DFT results

formula; symmetry; functional; remark; ΔE_mix vs. P4/mmm Zr3Ti2Ag and P4/mmm Zr3V2Ag [meV/atom]
Zr3TiVAg; I4/mmm; WC; doubtful: it includes the strain energy of another functional's geometry; 14.88